DFT results

Se(Sb) (next to 4 Al) in orthorhombic Al₃GaSb₄ in #38 (1 in every 16 substituted) was studied in GAM (remark: doubtful: it includes the strain energy of another functional's geometry), where its substitution energy equals 0.27 eV.

VMo4Ir5 in P4/mmm was studied in HSE06, where its density of states within about 0.2 eV of the Fermi level equals 0.477 states/eV per atom.

Within r²SCAN, YScC3N6 in Cm is found to have a shear modulus (Hill average) of 50.67 GPa, a Young's modulus (Hill average) of 132.8 GPa, an energy of mixing from Y2C3N6 and Sc2C3N6 in the C2/m structure of 10.97 meV/atom, a Poisson's ratio (Hill average) of 0.310, a longitudinal speed of sound in a polycrystal of 7.556 km/s and a transverse speed of sound in a polycrystal of 3.961 km/s.

tetragonal Al₂MoRu₃ in #123 was studied in r²SCAN, where its lattice constant a equals 3.001 Å and its lattice constant c equals 9.162 Å.

fcc Ir in Fm-3m was studied in MS1, where its density of states within about 0.4 eV of the Fermi level equals 0.867 states/eV per atom.

HfSb in P213 was studied in mBEEF, where its volume equals 21.3 Å³/atom.

Within BEEF-vdW, V(Y) (q = 0) (site 1 of 3) in orthorhombic O₄S₃Y₄ in #38 (supercell of 33 atoms) (remark: doubtful: the moment doesn't fit the electron count, so bands are partly filled on this k-mesh) is found to have a net spin moment of the cell of 1.517 μB and a largest spin moment on one atom of 0.322 μB.

hexagonal GeNb₃Si₂Ti₃ in #189 was studied in MACE-MPA-0 (machine-learned potential), where its formation energy equals -0.66 eV/atom.

As(Si) (site 4 of 5) in orthorhombic C₇Si₅ in #25 (1 in every 20 substituted) was studied in PET-OMAD-S (machine-learned potential), where its substitution energy equals 2.99 eV.

Within PBEsol, the rhombohedral In₂O₅Zn₂(112̄0) surface in #160 (thickness t = 5.2 Å) is found to have an electron affinity of 4.69 eV.

Within r²SCAN, Zr substituting for Hf in Hf4AlP in I422 (1 in 16) is found to have a density of states within about 0.4 eV of the Fermi level of 0.425 states/eV per atom.

A nanosheet of rhombohedral Cr₃Te₈Ti in #166 (number of layers: 1) was studied in r²SCAN+rVV10, where its formation energy equals -0.38 eV/atom.

Within HSE06, VRuRhZn in F-43m (remark: doubtful: it includes the strain energy of another functional's geometry) is found to have a formation energy of -0.57 eV/atom.

Within LDA, the hexagonal InPtU(101̄0) surface in #189 (thickness t = 18.9 Å) (remark: doubtful: it includes the strain energy of another functional's geometry) is found to have a surface energy of 1.71 J/m2.

Within r²SCAN+rVV10, SrPdAg4 in F-43m is found to have a density of states within about 0.4 eV of the Fermi level of 0.276 states/eV per atom.

monoclinic Pd₄Ru₃ in #12 was studied in PBEsol, where its volume equals 14.0 Å³/atom.

Pb(Tl) in monoclinic thallium monotelluride (TlTe) in #15 (1 in every 16 substituted) was studied in LDA (remark: doubtful: it includes the strain energy of another functional's geometry), where its substitution energy equals -0.07 eV.

monoclinic Ag₈Y₃ in #12 was studied in HISS, where its calculated band gap equals 0.00 eV.

Srᵢ (q = 0) in tetragonal Bi₂SbSr₄ in #122 (28-atom supercell, elemental reference states) was studied in LDA (remark: doubtful: it includes the strain energy of another functional's geometry), where its formation energy equals -0.27 eV.

Within r²SCAN, V(Na) (q = 0) (site 2 of 2) in monoclinic CrNa₂ScSe₄ in #10 (32-atom supercell, elemental reference states) is found to have a formation energy of 2.92 eV.

rhombohedral KS₂Ti in #160 was studied in r²SCAN+D3(BJ), where its density of states within about 0.4 eV of the Fermi level equals 0.614 states/eV per atom.

Within r²SCAN+rVV10, the monoclinic C₂N₂Ti₅V₃(010) surface in #8 (thickness t = 10.2 Å) (remark: doubtful: differences from other cells or methods may come from unequal k-meshes, smearings or other settings) is found to have a largest spin moment on one atom of 1.649 μB.

Within r²SCAN+rVV10, As(P) (site 3 of 3) in rhombohedral Al₄NP₃ in #160 (1 in every 12 substituted) is found to have a substitution energy of 0.47 eV.

The (100) surface of BaNiSi in P4/nmm (8.0 Å film) was studied in PBEsol, where its surface energy equals 0.83 J/m2.